ZrTaC2 (Pmm2, orthorhombic), biaxial ε_∥ = +0.5%, (010) plane by MACE-MPA-0 (machine-learned potential) -> volume 12.6 Å³ per atom
PdPtGeSi (Pm, monoclinic), biaxial ε_∥ = +1%, (001) plane by DFT (PBEsol) -> longest distance from Pt to its first shell of neighbours 2.963 Å, strain normal to the (001) plane -1.041 %
Co2PdNiGe4 (Pm, monoclinic) by vdW-DF-cx -> volume 13.9 Å³ per atom
WMoGe2Si2 (P4mm, tetragonal) by MACE-MPA-0 (machine-learned potential) -> volume 14.4 Å³ per atom